Calculated properties

DFT-PBE gives Li2TlPb in Fm-3m, No. 225 (lattice parameters set to Li2CdPb values) a calculated electronic band gap of 0.00 eV.

vdW-DF-cx gives Hf6NbC4N3 in R3m a calculated electronic band gap of 0.00 eV.

rev-vdW-DF2 gives ordered W0.75Mo0.25Se2 in P-6m2, No. 187 (lattice parameters set to W3MoS8 values) a calculated electronic band gap of 0.58 eV.

DFT-r2SCAN gives Cs2LiTe3 in Cmcm, No. 63 a calculated electronic band gap of 0.00 eV.